| Crystal | System | Functional | Remark | Result |
|---|---|---|---|---|
| the gas-phase dissociative ionization e⁻ + Ru(chd)(CO) → Ru(chd)⁺ + CO + 2 e⁻ | chd: 1,3-cyclohexadiene | B2GP-PLYP-D3(BJ)//ωB97X-D3(BJ) | not checked against measurements | 0 K thermochemical limit for the reaction 8.73 eV |
| N-doped amorphous In-Ga-O (one N_O, In:Ga = 1:5) | at an O site originally bonded to Ga at 1.89 Å, Ga at 1.93 Å, Ga at 2.06 Å, Ga at 2.28 Å, Fermi level at the conduction band minimum, against ½N2 and ½O2 | DD-PBE0 | a learned potential made the glass; not checked against measurements, and a related check on crystals missed; one site in one model; includes a lasting rearrangement of the glass | defect formation energy E^f[X^q] for q = +1 7.14 eV |
| amorphous In-Ga oxide (In:Ga = 1:1) | O atom (bonded to 2 In and 2 Ga; 3.09 Å from the defect) at interstitial H (charge -1; as H on metal; nearest metals In at 1.8 Å, Ga at 2.1 Å, In at 2.3 Å, Ga at 3.3 Å and In at 3.4 Å) | HSE06 on r2SCAN geometries | such values missed their lab check; a learned potential made the glass; usually not the lowest form at this charge | ¹⁷O NMR quadrupolar coupling parameter C_Q -1.59 MHz |
| splitting of chemisorbed SiO into oxygen and silicon adatoms on Mo(110) pre-covered by oxygen at 10.7 atoms/nm² | 1.12 nm² cell | harmonic transition-state theory on r2SCAN+rVV10//rev-vdW-DF2 | the same calculation in rev-vdW-DF2 missed its lab check on clean surfaces' barriers; the layer has a lower arrangement that the search missed; the saddle has no imaginary mode on a rigid slab; the layer rearranges into a higher form than its reference, and a lower one may exist | log10 of the forward rate coefficient in s⁻¹ at 200 °C 4.9; log10 of the forward rate coefficient in s⁻¹ at 300 °C 6.2; log10 of the forward rate coefficient in s⁻¹ at 400 °C 7.2; log₁₀(k_−1/s⁻¹), reverse step, per site with θ = 1 for each reacting adsorbate, T = 300 °C 3.0 |
| NH$_{4}$⁺-assisted Si–O cleavage by aqueous HF$_{2}$⁻ in the Si(OH)F$_{2}$-OSiH$_{3}$ model of SiO$_{2}$ | 3 further explicit waters, etchant at 1 mol/L, its parts already together, associative path | ωB97M-V/SMD//B3LYP-D4 | this method missed its lab check | ΔG of adduct intermediate IM4 with respect to the separate reactants at 25 °C -1.2 kJ mol⁻¹; Gibbs free energy of the fifth transition state (Si–O bond cleavage) relative to the separated reactants at 25 °C 2.7 kJ mol⁻¹; relative free energy of the product complex (PC) at 25 °C, with the sum of the isolated reactants set to zero -15.1 kJ mol⁻¹ |
| In$_{2}$O$_{3}$ with an amorphous structure | O vacancy (charge +1; the missing O was bonded to 4 In; nearest metals In at 1.9 Å, In at 2.2 Å, In at 2.3 Å, In at 2.6 Å and In at 3.6 Å) | HSE | not checked against measurements; a learned potential made the glass; it may ionize in a larger cell | relative energy referenced to the average of the two adjacent charge states (if positive, not stable at any Fermi level) 0.91 eV |
| gas-phase ligand exchange WOCl4 + Al(N(CH3)2)3 → WO(N(CH3)2)Cl3 + Al(N(CH3)2)2Cl | - | PW6B95-D3(BJ)//ωB97X-D3(BJ) | not checked against measurements | ΔH$_{rxn}$ at 298 K -104.8 kJ mol⁻¹ |
| amorphous Al2O3 with 7.2 OH per nm² | inhibitor layer of ethanethiol (bound by EtSH + OH* → C2H5S* + H2O), 1.11 nm² cell | ωB97M-V//r2SCAN+rVV10 | r2SCAN+rVV10 missed its lab check on layers' densities and losses; one patch of a glass that a learned potential made; the full layer is unfavourable at 200 °C and 100 Pa; the slab has a lower form | reaction energy per added molecule from 3.6 to 4.5 per nm² 0.32 eV; reaction energy per added molecule from 4.5 to 5.4 per nm² 0.68 eV |
| m-HfO$_{2}$ | C on the O site adjacent to Si on the Hf site (CO–SiHf), charge +3, at a 3-fold site of O, C1 symmetry, local vibrational mode: the highest of 2, mainly a stretch of O-C | r²SCAN | - | fraction of the mode's kinetic energy localized on the defect's C atom 0.63; fractional contribution to the kinetic energy of the mode from one oxygen atom located 1.33 Å from the defect carbon 0.32; fraction of the mode's kinetic energy localized on the defect's Si atom 0.02 |
| (0001) surface of β-Si$_{3}$N$_{4}$ terminated by OH (6.0 nm⁻²) and NH (6.0 nm⁻²) | etch step (*N)2(*NH)SiF + HF(g) → (*N)2SiF2···*NH2 (HF adding across the Si-N back bond (to *NH)), 1.50 nm² cell | transition-state theory on RPBE//r2SCAN+rVV10 | r2SCAN+rVV10 missed its lab check on barriers; the surface is metastable, as it has a lower form | log10(r/s⁻¹) for barrier crossing per vacant site from the gas at 1 Torr and 25 °C -20.3; log10(r/s⁻¹) for barrier crossing per vacant site from the gas at 1 Torr and 250 °C -10.5; log10(r/s⁻¹) for barrier crossing per vacant site from the gas at 1 Torr and 600 °C -5.3 |
| gas-phase dissociative ionization e⁻ + AlH(vinyl) → Al(vinyl) + H⁺ + 2 e⁻ | - | r2SCAN-D4//ωB97X-D3(BJ) | not checked against measurements | 0 K thermochemical limit for the reaction 15.80 eV |
| zb-AlN:Si with Si on 18.8% of cation sites and compensating cation vacancies on 6.25% | stress-free, one quasi-random Al36Si9N48 cell | HSE06 on r2SCAN+rVV10 geometries | not checked against measurements | ΔE vs. wurtzite (B4) 68.9 meV per formula unit |